DFT results

Formula  Space group  Functional  Remark  E_mix (ref. RuNbO4 and RuTaO4, both Cmmm) [meV atom⁻¹]
NbTaRu2O8  Immm  r2SCAN  doubtful: it includes the strain energy of another functional's geometry  -0.326